With PW91, we obtain for the (11-20) surface of Sc2O3 in R3m (8.5 Å film) a calculated smallest direct gap of 4.074 eV. In the lab, bulk Sc2O3 (cubic, Ia-3) shows a band gap of 6.0 eV.